Computed values

vdW-DF3-opt2 run on LiNH₂ (lithium amide) (P4̄2₁m) finished: density ρ = 1.27 g/cm^3, energy above the convex hull of competing phases = 18 meV atom⁻¹ [experimental value: LiNH2 (I-4): density 1.18 g/cm³ (298 K)]
rev-vdW-DF2 run on Sr4Nd4Ga3AlO16 (P1) finished: density ρ = 6.45 g/cm^3, energy above the convex hull of competing phases = 20 meV atom⁻¹